decomposition of surface-bound CH2CO to surface-bound CH2C and oxygen adatom on Ru(10-15)
functional: r2SCAN+rVV10//rev-vdW-DF2
remark: the same calculation in rev-vdW-DF2 missed its lab check
intrinsic activation energy of the surface step, from the adsorbed reactant: 0.47 eV
transition-state level on the energy profile, with the gas-phase reactant as zero: -2.23 eV

the reaction Mo(cyclo[C(CHCH3)CHCHCHCH])(EtCp)* → Mo(EtCp)* + cyclo[C(CHCH3)CHCHCHCH]* on Mo(110)
functional: r2SCAN+rVV10//rev-vdW-DF2
remark: the same calculation in rev-vdW-DF2 missed its lab check
intrinsic activation energy of the surface step, from the adsorbed reactant: 0.60 eV

elementary step Rh(CH3C(O)CHC(CH2)O)(CO)2* → Rh(CO)2* + CH3C(O)CHC(CH2)O* over the Rh(111) slab
functional: r2SCAN+rVV10//rev-vdW-DF2
remark: the same calculation in rev-vdW-DF2 missed its lab check; DFT didn't follow the whole path; the slab's lower magnetic state isn't used
intrinsic activation energy of the surface step, from the adsorbed reactant: 1.09 eV

*CH2 → *CH + *H on Ir(111) predosed with iodine to 5.8 atoms nm⁻², slab area 1.03 × 10⁻¹⁴ cm² per cell
functional: RPBE//rev-vdW-DF2
remark: an adsorbed state may be short-lived; the saddle is mainly another motion than the bond's breaking
intrinsic activation energy of the surface step, from the adsorbed reactant: 0.13 eV

cyclo[CH(SiCl3)CHCHCHCH]* decomposition to adsorbed cyclopentadienyl and SiCl3* over Si-terminated tetragonal MoSi2(112)
functional: optB88-vdW//rev-vdW-DF2
remark: the same calculation in rev-vdW-DF2 missed its lab check; the saddle is mainly another motion than the bond's breaking
intrinsic activation energy of the surface step, from the adsorbed reactant: 1.62 eV
transition-state level on the energy profile, with the gas-phase reactant as zero: -0.36 eV

the reaction cyclo[C(CH2CH3)(SiH)CHCHCHCH]* → (EtCp)* + SiH* on Si-terminated CoSi2(111)
functional: RPBE//rev-vdW-DF2
remark: the barrier may be too low, as DFT didn't follow the whole path
intrinsic activation energy of the surface step, from the adsorbed reactant: 0.80 eV

SiBr2(ads) → SiBr(ads) + Br(ads) on Si-terminated C54-phase TiSi2(111)
functional: RPBE//rev-vdW-DF2
intrinsic activation energy of the surface step, from the adsorbed reactant: 0.42 eV
transition-state level on the energy profile, with the gas-phase reactant as zero: -0.84 eV

dissociation of adsorbed MoO(NH3)Cl2 into adsorbed MoO(NH3)Cl and Cl on Mo/N-terminated β-Mo2N(001)
functional: optB88-vdW//rev-vdW-DF2
remark: the same calculation in rev-vdW-DF2 missed its lab check
intrinsic activation energy of the surface step, from the adsorbed reactant: 0.01 eV

reaction Ni(Me-amd)* → Ni* + Me-amd* on Al/Ni-terminated NiAl(110) precovered with 12.8 Al per nm², 0.94 nm² cell, Me-amd: N,N'-dimethylacetamidinate
functional: optB88-vdW//rev-vdW-DF2
remark: the same calculation in rev-vdW-DF2 missed its lab check on clean surfaces' barriers; the surface itself rearranges
intrinsic activation energy of the surface step, from the adsorbed reactant: 0.26 eV
reverse activation barrier from the separately adsorbed products: 0.61 eV
transition-state energy relative to that on the clean surface, both referenced to the gas phase: -1.85 eV